Within HSE06, BaFeAtO6 [P312] is found to have a calculated E_g of 2.0 eV.
Within r2SCAN, La2Ni4AlP3 [P-4m2] is found to have a CIELAB lightness L* of 72, an a* of -3, a CIE b* of 2 and a CIE 1976 a,b chroma of 4.
Within r2SCAN+rVV10, Ba4Ge2Bi5 [P2/m] is found to have a mean Bader charge on barium atoms of 1.24 e, a mean Bader charge on germanium atoms of -0.76 e and a mean Bader charge on bismuth atoms of -0.69 e.
Within HSE06, CsRb2Cl3 [Immm] is found to have a calculated E_g^dir of 6.27 eV and a calculated energy gap including spin-orbit interaction of 6.21 eV.